With r2SCAN meta-GGA, we obtain for an O atom (bonded to 1 In, 1 Ga and 2 Zn; 3.79 Å from the defect) at interstitial H (charge -1; as a hydroxyl; nearest metals Ga at 2.4 Å, In at 2.4 Å, In at 2.7 Å, Ga at 2.9 Å and In at 2.9 Å) in amorphous In-Ga-Zn oxide (In:Ga:Zn = 5:1:3) (remark: not checked against measurements; a learned potential made the glass; the structure isn't a minimum in HSE06; metals trap two of the electrons, and in HSE06 such forms are almost never as stable as charge +1; includes a lasting rearrangement of the glass; without the cell's charged background, about 0.2 eV higher per unit of positive charge; with the core hole its sign may differ) an initial-state O 1s core-level shift (CLS) from the mean O binding energy in the defect-free film of 0.31 eV and an initial-state oxygen 1s core-electron binding energy minus that of the same atom without the defect of 0.04 eV. Calculations on an O atom (bonded to 2 In and 1 Zn; 3.99 Å from the defect) at interstitial H (charge +1; as a hydroxyl; nearest metals Ga at 2.3 Å, Zn at 2.6 Å, Zn at 2.8 Å, Ga at 3.3 Å and In at 3.5 Å) in amorphous InGaZnO4 of low density (5.24 g/cm³) with r2SCAN meta-GGA (remark: not checked against measurements; a learned potential made the glass; without the cell's charged background, about 0.2 eV higher per unit of positive charge; with the core hole its sign may differ) yield an initial-state O 1s core-level shift (CLS) from the mean O binding energy in the defect-free film of -0.38 eV and an initial-state oxygen 1s core-electron binding energy minus that of the same atom without the defect of 0.08 eV.